Simulation summary

DFT (PBEsol) predicts that perfect-lattice bcc Mo (tension normal to (332) at 0 K, lateral lattice fixed, no shear, smallest cell so no slip is possible, tensile stress positive) has a tensile stress at 18% strain of 39.7 GPa, a tensile stress at 21% strain of 42.2 GPa, a tensile stress at 24% strain of 44.1 GPa, a tensile stress at 27% strain of 45.5 GPa, a tensile stress at 30% strain of 46.3 GPa and a tensile stress at 33% strain of 46.5 GPa.
DFT (r2SCAN) gives interstitial C at the Σ7 (321)[-111] symmetric tilt grain boundary in bcc W (60-site bicrystal, 5.5 Å wide at its narrowest, GBs every 13 Å, one C atom per 0.38 nm² of GB, strained along the GB normal at 0 K with lateral lattice constants fixed, ε = 0 at the pristine bicrystal length, positive = tensile) a tensile stress at 13.5% strain of 27.8 GPa, a tensile stress at 15% strain of 29.1 GPa and a tensile stress at 18% strain of 25.7 GPa.
DFT (PBEsol) predicts that the Σ = 5 (210) symmetric tilt boundary about [001] in fcc copper decorated with substitutional tungsten (30-site bicrystal, 3.6 Å wide at its narrowest, GBs every 12 Å, one W atom per 0.14 nm² of GB, strained along the GB normal at 0 K with lateral lattice constants fixed, ε = 0 at the pristine bicrystal length, positive = tensile) has a tensile stress at 18% strain of 21.5 GPa, a tensile stress at 21% strain of 22.5 GPa, a tensile stress at 24% strain of 22.9 GPa, a tensile stress at 27% strain of 23.0 GPa, a tensile stress at 27.75% strain of 23.0 GPa and a tensile stress at 28.5% strain of 22.8 GPa.
DFT (PBEsol) predicts that a perfect crystal of CsCl-type RhAl (tension normal to (111) at 0 K, lateral lattice fixed, no shear, smallest cell so no slip is possible, tensile stress positive) has a tensile stress at 18% strain of 28.8 GPa, a tensile stress at 21% strain of 29.7 GPa, a tensile stress at 24% strain of 30.2 GPa, a tensile stress at 27% strain of 30.3 GPa, a tensile stress at 27.75% strain of 30.3 GPa and a tensile stress at 28.5% strain of 30.3 GPa.